Simulation summary

Formula, System, Method, Remark, Reaction energy (from the separated reactants to the adsorbed products) [eV]
bare Ru(0001), "reaction Hf(NMe2)4 → Hf(NMe2)3* + NMe2* (Hf(NMe2)4 = tetrakis(dimethylamido)hafnium) at a full inhibitor layer of N,N-dimethylaniline (bound by PhNMe2 → C8H10N* + ½ H2; 1.9 per nm²), 1.57 nm² cell", rev-vdW-DF2//r2SCAN+rVV10, "not checked against measurements; the inhibitors move aside, over an unknown barrier", 0.45